An O atom (neighbours Zn at 1.90 Å (which has 4 O), In at 2.06 Å (5 O), In at 2.11 Å (4 O); 2.69 Å from the defect) at an O vacancy holding one H (charge 0; as H on metal; the missing O was bonded to 1 In, 1 Ga and 1 Zn; nearest metals Ga at 1.7 Å, Zn at 1.9 Å, Zn at 2.9 Å, In at 3.1 Å and In at 3.6 Å) in amorphous InGaZnO4 of low density (5.24 g/cm³) was studied in HSE06 on r2SCAN geometries (remark: a learned potential made the glass; it may ionize in a larger cell), where its local s spin magnetization inside the PAW sphere equals 0.012 electrons and its p-projected spin density integrated over the atomic PAW sphere equals 0.046 electrons.